Simulation summary

At the r²SCAN level, ThMgAsN [P3m1] shows a shear modulus of 51 GPa and a Young's modulus of 130 GPa. According to r2SCAN+rVV10, tetragonal KPb₄LaSe₆ [No. 141] has a shear modulus of 24 GPa and a Young's modulus of 62 GPa. At the r²SCAN level, ZrCoAs [F-43m] shows a shear modulus of 90 GPa and a Young's modulus of 228 GPa. According to r²SCAN, tetragonal Sc₄HfN₅ [No. 87] has a shear modulus of 179 GPa and a Young's modulus of 425 GPa. At the r²SCAN level, Hf2TaRe3 [P4332] shows a shear modulus of 87 GPa and a Young's modulus of 234 GPa. According to r²SCAN, KLaW2O8 [I-4] has a shear modulus of 33 GPa and a Young's modulus of 86 GPa. According to r²SCAN, paratellurite (TeO₂) has a shear modulus of 20 GPa and a Young's modulus of 52 GPa. In the lab, TeO2 (P41212) shows a shear modulus of 19 GPa (paratellurite, 298 K, isotropic average) and a Young's modulus of 45 GPa. According to r2SCAN+U, monoclinic Bi₂MnTiO₆ [No. 7] has a shear modulus of 29 GPa and a Young's modulus of 75 GPa.